DFT results

Q: What does r2SCAN give for Sc5CdZn4 in P4/mmm?
A: The interband ε2 (0.5 eV) is 19, the interband ε2 (0.75 eV) is 6.0, the interband ε2 (1 eV) is 7.6, the interband ε2 (1.25 eV) is 19, the interband ε2 (1.5 eV) is 22 and the interband ε2 (2 eV) is 16.

Q: What does r2SCAN give for Y2IrZn16 in R3m?
A: The interband ε2 (0.5 eV) is 122, the interband ε2 (0.75 eV) is 70, the interband ε2 (1 eV) is 55, the interband ε2 (1.25 eV) is 36, the interband ε2 (1.5 eV) is 26 and the interband ε2 (2 eV) is 19.

Task: estimate the r2SCAN result for Ba3LaAg4 in P4/mmm.
Answer: interband ε2 (0.5 eV) 43, interband ε2 (0.75 eV) 16, interband ε2 (1 eV) 9.6, interband ε2 (1.25 eV) 7.6, interband ε2 (1.5 eV) 6.4 and interband ε2 (2 eV) 7.5

Q: What does r2SCAN give for TiPt4Zn2Ga in P4/mmm?
A: The interband ε2 (3 eV) is 18 and the interband ε2 (5 eV) is 8.9.

Q: What does r2SCAN give for MgIn2 in Cmcm?
A: The interband ε2 (0.5 eV) is 174, the interband ε2 (0.75 eV) is 116, the interband ε2 (1 eV) is 95, the interband ε2 (1.25 eV) is 47, the interband ε2 (1.5 eV) is 30 and the interband ε2 (2 eV) is 12.

Q: What does r2SCAN give for TiCuP2 in P4/nmm?
A: The interband ε2 (3 eV) is 15 and the interband ε2 (5 eV) is 12.

Q: What does r2SCAN give for ScNi6Ge6 in P6/mmm?
A: The interband ε2 (0.5 eV) is 72, the interband ε2 (0.75 eV) is 45, the interband ε2 (1 eV) is 30, the interband ε2 (1.25 eV) is 28, the interband ε2 (1.5 eV) is 20 and the interband ε2 (2 eV) is 21.

Task: estimate the r2SCAN result for ScNb2Ge2 in P4/mbm.
Answer: interband ε2 (3 eV) 17 and interband ε2 (5 eV) 11

Task: estimate the r2SCAN+rVV10 result for Ba5Zn3 in P4/mmm.
Answer: interband ε2 (0.5 eV) 30, interband ε2 (0.75 eV) 32, interband ε2 (1 eV) 27, interband ε2 (1.25 eV) 19, interband ε2 (1.5 eV) 17 and interband ε2 (2 eV) 9.2

Task: estimate the r2SCAN result for Pd2HfSb in P63/mmc.
Answer: interband ε2 (3 eV) 15 and interband ε2 (5 eV) 8.4

Task: estimate the r2SCAN result for Sc6Pt13In4 in Im-3m.
Answer: interband ε2 (3 eV) 14 and interband ε2 (5 eV) 5.8

Task: estimate the r2SCAN result for BaPd3Sn2 in P6/mmm.
Answer: interband ε2 (3 eV) 7.3 and interband ε2 (5 eV) 6.7

Task: estimate the r2SCAN result for AgScSbS4 in Imma.
Answer: interband ε2 (0.5 eV) 1.5, interband ε2 (0.75 eV) 1.1, interband ε2 (1 eV) 1.8, interband ε2 (1.25 eV) 1.9, interband ε2 (1.5 eV) 1.7 and interband ε2 (2 eV) 1.6

Task: estimate the r2SCAN result for CaPd6Al12 in R-3m.
Answer: interband ε2 (3 eV) 17 and interband ε2 (5 eV) 5.6

Task: estimate the r2SCAN result for Ba2AuGa3Sn4 in P-4m2.
Answer: interband ε2 (3 eV) 16 and interband ε2 (5 eV) 5.6

Task: estimate the r2SCAN result for Pa2CH2 in P-3m1.
Answer: interband ε2 (3 eV) 12 and interband ε2 (5 eV) 5.4

Task: estimate the r2SCAN result for ScZr2Al in I4/mmm.
Answer: interband ε2 (0.5 eV) 48, interband ε2 (0.75 eV) 40, interband ε2 (1 eV) 38, interband ε2 (1.25 eV) 37, interband ε2 (1.5 eV) 28 and interband ε2 (2 eV) 25

Q: What does r2SCAN give for Fe5Co3 in Im-3m?
A: The interband ε2 (0.5 eV) is 22, the interband ε2 (0.75 eV) is 35, the interband ε2 (1 eV) is 35, the interband ε2 (1.25 eV) is 21, the interband ε2 (1.5 eV) is 22 and the interband ε2 (2 eV) is 18.

Task: estimate the r2SCAN result for Ga4Al2Bi in C2/m.
Answer: interband ε2 (0.5 eV) 173, interband ε2 (0.75 eV) 134, interband ε2 (1 eV) 105, interband ε2 (1.25 eV) 73, interband ε2 (1.5 eV) 54 and interband ε2 (2 eV) 27

Task: estimate the r2SCAN result for CaCuZnSn2 in I-4m2.
Answer: interband ε2 (0.5 eV) 9.2, interband ε2 (0.75 eV) 12, interband ε2 (1 eV) 13, interband ε2 (1.25 eV) 23, interband ε2 (1.5 eV) 25 and interband ε2 (2 eV) 17

Task: estimate the r2SCAN result for Li2Ag2Au2InAl in P-4m2.
Answer: interband ε2 (3 eV) 11 and interband ε2 (5 eV) 3.7

Q: What does r2SCAN give for SrCr2P2 in I4/mmm?
A: The interband ε2 (0.5 eV) is 24, the interband ε2 (0.75 eV) is 20, the interband ε2 (1 eV) is 16, the interband ε2 (1.25 eV) is 11, the interband ε2 (1.5 eV) is 9.5 and the interband ε2 (2 eV) is 8.3.

Q: What does r2SCAN give for MgZr3Mn2 in P4/mmm?
A: The interband ε2 (0.5 eV) is 45, the interband ε2 (0.75 eV) is 38, the interband ε2 (1 eV) is 30, the interband ε2 (1.25 eV) is 27, the interband ε2 (1.5 eV) is 28 and the interband ε2 (2 eV) is 19.

Task: estimate the r2SCAN+rVV10 result for Y2Bi2O in C2/m.
Answer: interband ε2 (0.5 eV) 16, interband ε2 (0.75 eV) 9.3, interband ε2 (1 eV) 7.6, interband ε2 (1.25 eV) 8.6, interband ε2 (1.5 eV) 15 and interband ε2 (2 eV) 13